Compound	Space group	Case	Functional	Remark	Result
ε1-tricopper germanide	-	+0.75% isotropic strain within the (001) plane	MS0	-	density of states within about 0.2 eV of the Fermi level 0.263 states/eV per atom
NiIrZrSi2	I-4m2	keeping the ZrCoNiSi2 lattice	SCAN	-	density of states within about 0.2 eV of the Fermi level 0.510 states/eV per atom
ZnZr3	Pmmm	-	PBEsol	-	density of states within about 0.2 eV of the Fermi level 0.950 states/eV per atom; shear modulus (Hill average) 41.76 GPa; Young's modulus (Hill average) 110.1 GPa; Drude plasma energy (mean over directions) 4.249 eV; resistivity times mean free path, ρλ (mean over directions) 11.26 10⁻¹⁶ Ω m²; Poisson's ratio (Hill average) 0.318
Al3V2	C2/m	under uniaxial strain of -1% in the [001] direction	HSE06	-	density of states within about 0.2 eV of the Fermi level 0.228 states/eV per atom; energy relative to the unstrained cell 1.004 meV/atom; uniaxial stress, positive in tension -2.129 GPa
In2Ga2BSb5	I-4m2	-	LAK	-	density of states within about 0.2 eV of the Fermi level 0.030 states/eV per atom
Sc3Pt2	P-3m1	-	r2SCAN	-	density of states within about 0.2 eV of the Fermi level 0.491 states/eV per atom
211 MAX phase vanadium aluminium carbide	-	-1.5% isotropic strain within the (10-10) plane	r2SCAN	-	density of states within about 0.2 eV of the Fermi level 0.528 states/eV per atom; energy relative to the unstrained cell 6.757 meV/atom; mean in-plane stress, positive in tension -6.305 GPa
Cu4MnSe4	I-42m	at 8 GPa	PBEsol	-	density of states within about 0.2 eV of the Fermi level 0.313 states/eV per atom; spin polarisation near the Fermi level 93.91 %; largest spin moment on one atom 3.067 μB
LiAg5	Pmmm	-	GAM	doubtful: it relaxed to a cell whose proportions differ from the given one's by over 8%	density of states within about 0.2 eV of the Fermi level 0.326 states/eV per atom
1T-PdSe2	P-3m1	+1% uniaxial strain along [0001]	PBEsol	-	density of states within about 0.2 eV of the Fermi level 0.416 states/eV per atom; mean Fermi velocity 5.813 10⁵ m/s; energy relative to the unstrained cell 0.342 meV/atom; uniaxial stress, positive in tension 0.598 GPa
AlIr2ZrY	I-4m2	under uniaxial strain of +1.2% in the [001] direction	vdW-DF-cx	-	density of states within about 0.2 eV of the Fermi level 0.716 states/eV per atom; energy relative to the unstrained cell 1.295 meV/atom; uniaxial stress, positive in tension 1.689 GPa
Sn2NiBaGe	I4mm	-	PBEsol	-	density of states within about 0.2 eV of the Fermi level 0.340 states/eV per atom; shear modulus (Hill average) 41.74 GPa; Young's modulus (Hill average) 104.3 GPa; elastic constant C11 122.7 GPa; elastic constant C12 41.06 GPa; elastic constant C13 44.17 GPa